Calculated properties

ZrPt$_{2}$S$_{5}$Se in P3m1 | rVV10 (remark: without LO-TO splitting) | highest-frequency Γ mode without LO–TO splitting 328 cm⁻¹
Sr2Ni2Ru2Si3Ge in C2, -0.75% biaxial strain in the (001) plane | r2SCAN | lowest q = 0 optical phonon frequency ν$_{opt}$ (minus sign if imaginary) 118.2 cm⁻¹